Simulation summary

TaNbO4 (C2/m) was studied in DFT-r2SCAN, where its hole mass (along b) equals 1.2 m_e, its hole mass (at 21° from the normal to the ab plane) equals 2.6 m_e and its hole mass (along [10−1]) equals 7.7 m_e.
Within r2SCAN+rVV10, CsSmMgCl6 (P312, trigonal) is found to have a hole mass (in the ab plane) of 4.4 m_e.
Within r2SCAN+rVV10, Sn2P2Se6 (P2_1/c, monoclinic) is found to have a hole mass (at 20° from [101]) of 0.53 m_e, a hole mass (along b) of 0.68 m_e and a hole mass (at 15° from [10−1]) of 2.8 m_e.
Within DFT-r2SCAN, Na2AcIO6 (P2_1/c, monoclinic) is found to have a hole mass (normal to the ab plane) of 1.8 m_e, a hole mass (along b) of 5.5 m_e and a hole mass (along a) of 6.9 m_e.
C18H9BBrF2N3 (P-1, triclinic) was studied in r2SCAN+rVV10, where its hole mass (at 15° from [011]) equals 1.3 m_e, its hole mass (at 15° from [1−10]) equals 12 m_e and its hole mass (at 2° from [11−1]) equals 14 m_e.
Within r2SCAN+rVV10, Cs2ZrI2Br4 (I4/mmm, tetragonal) is found to have a hole mass (in the ab plane) of 1.9 m_e and a hole mass (along c) of 0.78 m_e.
Ca2Ir3O8 (C2/m, monoclinic) was studied in DFT-r2SCAN, where its hole mass (along b) equals 2.1 m_e, its hole mass (at 3° from c) equals 8.1 m_e and its hole mass (at 3° from the normal to the bc plane) equals 17 m_e.
Within r2SCAN+rVV10, FrCeS2 (R-3m) is found to have a hole mass (in the ab plane) of 26 m_e.
Within r2SCAN+rVV10, Rb3Ca2PaS6 (C2/m, monoclinic) is found to have a hole mass (at 6° from a) of 2.7 m_e, a hole mass (along b) of 3.0 m_e and a hole mass (at 6° from the normal to the ab plane) of 7.0 m_e.
Na2MoBr6 (R-3, rhombohedral) was studied in r2SCAN+U+rVV10, where its hole mass (in the ab plane) equals 2.7 m_e and its hole mass (along c) equals 2.0 m_e.
Rb3CuS2 (R-3c, rhombohedral) was studied in r2SCAN+rVV10, where its hole mass (in the ab plane) equals 13 m_e and its hole mass (along c) equals 15 m_e.
Within r2SCAN+U, UTiF7 (P21) is found to have a hole mass (along b) of 5.1 m_e and a hole mass (along a) of 14 m_e.
NiFeSi2O6 (C2/c, monoclinic) was studied in r2SCAN+U, where its hole mass (along c) equals 35 m_e.
K2Pu2ZrSe6 (C2/m, monoclinic) was studied in r2SCAN+rVV10, where its hole mass (along a) equals 0.28 m_e, its hole mass (along b) equals 0.85 m_e and its hole mass (normal to the ab plane) equals 16 m_e.
Within r2SCAN+U+rVV10, CoBr2 (P-3m1, trigonal) is found to have a hole mass (in the ab plane) of 1.7 m_e.
Within r2SCAN+rVV10, Cs2Cu2PaSe4 (C2/m) is found to have a hole mass (along b) of 31 m_e.